Simulation summary

crystal & system & theory & remark & result \\
\hline
TiN(111) with a full monolayer of O at the next-layer N lattice sites and 1/3 ML H bonded to O & tricarbonyl(1,3-cyclohexadiene)ruthenium adsorbed, in-plane cell area 0.93 nm² & transition-state theory on rev-vdW-DF2//r2SCAN+rVV10 & not checked against measurements & Arrhenius desorption activation energy of the intact molecule at 250 °C 0.62 eV; log10(k$_{des}$/s⁻¹) for molecular desorption at 150 °C 10.7; log10(k$_{des}$/s⁻¹) for molecular desorption at 250 °C 12.1; log10(k$_{des}$/s⁻¹) for molecular desorption at 350 °C 13.1 \\
amorphous SiO2 with 4.1 OH per nm² & H2O adsorbed on a full inhibitor layer of benzotriazole (bound by benzotriazole + OH* → C6H4N3* + H2O; 2.1 per nm²), 1.45 nm² cell & transition-state theory on optB88-vdW//r2SCAN+rVV10 & r2SCAN+rVV10 missed its lab check on layers' densities and losses; one patch of a glass that a learned potential made; the slab has a lower form & Arrhenius desorption activation energy of the intact molecule at 250 °C 0.58 eV; log10(k$_{des}$/s⁻¹) for molecular desorption at 150 °C 9.7; log10(k$_{des}$/s⁻¹) for molecular desorption at 250 °C 11.0; log10(k$_{des}$/s⁻¹) for molecular desorption at 350 °C 11.9; log10(k$_{des}$/s⁻¹) for molecular desorption at 450 °C 12.5 \\